Calculated properties

Crystal & System & Functional & Remark & Mean length of the Si-O bonds to the surface [Å] & Mean Bader charge of a molecule's largest adsorbed fragment [e] & Change in the cell's dipole moment from the uninhibited surface (positive if its positive end points outward) [e Å] \\
\hline
amorphous Al$_2$O$_3$ surface with an OH density of 7.2 nm⁻² & full inhibitor layer of bis(dimethylamino)dimethylsilane (bound by SiMe2(NMe2)2 + H* → SiC4H12N* + C2H7N), 1.11 nm² cell, 1.8 molecules per nm² & r2SCAN+rVV10 & one patch of a glass that a learned potential made; the full layer is bonded otherwise than a lone molecule; the slab has a lower form & 1.65 & 0.86 & 0.11 \\